Calculated properties

AlIn3O6 [R3, rhombohedral] by LDA => effective mass of electrons 0.22 m_0
HfO6Sr2Zr [P4/mmm, tetragonal] by r2SCAN => effective mass of electrons 0.52 m_0
PZT 50/50 [P4/mmm, tetragonal] by PBE+rVV10L+U => effective mass of electrons 0.28 m_0
Ba2FN [P-3m1, trigonal], ε_biax = +1.5% in the (0001) plane by GLLB-SC => effective mass of electrons 0.74 m_0